Calculated properties

When Ti5Li3 in P4/mmm is calculated with DFT-HSE06, the D(E) averaged from about 0.2 eV below to about 0.2 eV above E_F is 0.489 states/eV per atom.
We ran DFT (LDA) on Ir7Sn in Fm-3m (remark: doubtful: the average over energy may be far from the value at the Fermi level itself, and can even change the other way) and found that its D(E) averaged from about 0.2 eV below to about 0.2 eV above E_F is 0.845 states/eV per atom.
We ran DFT-r2SCAN on Cu1 In2 Pd6 in C2/m, #12 and found that its D(E) averaged from about 0.2 eV below to about 0.2 eV above E_F is 0.373 states/eV per atom.
When Ag1 Fe2 In3 in P4/mmm, #123 is calculated with DFT-PBEsol, the D(E) averaged from about 0.2 eV below to about 0.2 eV above E_F is 0.932 states/eV per atom, the spin polarisation near the Fermi level is -66.91 % and the largest atomic spin magnetic moment is 2.171 μB.